tetragonal AcFeTh2N5 in I4/mcm, tetragonal
functional: DFT-r2SCAN
average volume per atom: 15 Å^3/atom

NiPS in Pmn21
functional: DFT-r2SCAN
net magnetization: 0.15 T
degree of spin polarisation at the Fermi energy: -9 %